{"compound": "Y2Ni3AgGe4", "space_group": "P-4m2, #115", "method": "DFT (r2SCAN)", "mean Bader atomic volume of yttrium [Å3]": 15.3, "mean Bader atomic volume of nickel [Å3]": 14.8, "mean Bader atomic volume of silver [Å3]": 18.6, "mean Bader atomic volume of germanium [Å3]": 18.2}
{"compound": "BaMgSi", "space_group": "P4/nmm", "method": "DFT (r2SCAN)", "mean Bader atomic volume of barium [Å3]": 31.1, "mean Bader atomic volume of magnesium [Å3]": 7.5, "mean Bader atomic volume of silicon [Å3]": 46.5}
{"compound": "Tl3OAt", "space_group": "P63/mmc, #194", "method": "r²SCAN+rVV10", "mean Bader atomic volume of thallium [Å3]": 29.0, "mean Bader atomic volume of oxygen [Å3]": 13.5, "mean Bader atomic volume of astatine [Å3]": 45.4}
{"compound": "Ag6AuZn5", "space_group": "Immm, #71", "method": "DFT (r2SCAN)", "mean Bader atomic volume of silver [Å3]": 17.4, "mean Bader atomic volume of gold [Å3]": 20.2, "mean Bader atomic volume of zinc [Å3]": 13.2}